DFT results

- Li2BaPd2 (P4/mmm): DFT (PBEsol) net spin moment 0.00 μB per atom
- monoclinic La4BiO4(SO4)(OH)S2 (Pm): r2SCAN meta-GGA atomic volume 16.6 A^3/atom